DFT results

PBE predicts that ordered GeS0.5Se1.5 (space group C2) (+1.6% uniaxial strain along [001]) has a static εr of 9.7.
PBEsol predicts that Y2GaN3 (space group I4/mmm) (remark: without LO-TO splitting) has a highest Γ-point phonon frequency of 709 cm⁻¹.